- Ta2Nb2CN (P3m1), +1% biaxial strain in the (11-20) plane: r2SCAN+SOC electronic density of states near the Fermi level (within about 0.2 eV) 0.387 states/eV per atom, strain energy 4.348 meV/atom, mean in-plane stress (negative in compression) 4.934 GPa
- dizirconium carbide (Zr2C) (P-31m): DFT-r2SCAN electronic density of states near the Fermi level (within about 0.2 eV) 0.958 states/eV per atom
- TiPtPdZn (I-4m2): revTPSS electronic density of states near the Fermi level (within about 0.2 eV) 0.595 states/eV per atom, average band velocity magnitude at EF 1.671 10⁵ m/s
- Ag2SnSTe2 (P3m1): LDA (VWN) electronic density of states near the Fermi level (within about 0.2 eV) 0.626 states/eV per atom
- Y3PtZn2 (P4/mmm): DFT (LDA) electronic density of states near the Fermi level (within about 0.2 eV) 0.684 states/eV per atom
- CSi5 (P3m1): DFT (LDA) electronic density of states near the Fermi level (within about 0.2 eV) 0.133 states/eV per atom
- Hf2PtPd (Cmmm), on the lattice of Ti2PtPd: vdW-DF-cx electronic density of states near the Fermi level (within about 0.2 eV) 0.697 states/eV per atom, average band velocity magnitude at EF 6.016 10⁵ m/s
- Nb2Ru (P-3m1), at 6 GPa: DFT-r2SCAN electronic density of states near the Fermi level (within about 0.2 eV) 0.430 states/eV per atom
- ScIn2Al (P4/mmm): rVV10 electronic density of states near the Fermi level (within about 0.2 eV) 0.499 states/eV per atom
- Sc4Ga2N (I4/mmm): DFT-r2SCAN electronic density of states near the Fermi level (within about 0.2 eV) 0.520 states/eV per atom
- Ta3Ir2In3 (P-62m): HISS electronic density of states near the Fermi level (within about 0.2 eV) 0.460 states/eV per atom
- MgPt2Al (I4/mmm): LDA (VWN) electronic density of states near the Fermi level (within about 0.2 eV) 0.270 states/eV per atom, average band velocity magnitude at EF 9.004 10⁵ m/s
- Sr2NbO4 (I4/mmm): r2SCAN+D3(BJ) electronic density of states near the Fermi level (within about 0.2 eV) 0.411 states/eV per atom
- SrMgAg (P4/nmm): r2SCAN+SOC electronic density of states near the Fermi level (within about 0.2 eV) 0.620 states/eV per atom
- Ti2MoZn (Fm-3m): rev-vdW-DF2 electronic density of states near the Fermi level (within about 0.2 eV) 1.025 states/eV per atom, average band velocity magnitude at EF 2.929 10⁵ m/s
- Eu2CdBi2 (Cmc21): DFT-r2SCAN electronic density of states near the Fermi level (within about 0.2 eV) 0.362 states/eV per atom, degree of spin polarisation around EF 99.01 %, arithmetic mean of the Voigt and Reuss shear moduli 18.34 GPa, Young's modulus (Voigt–Reuss–Hill average) 45.75 GPa, largest local magnetic moment (spin contribution) 6.976 μB, ν_VRH 0.247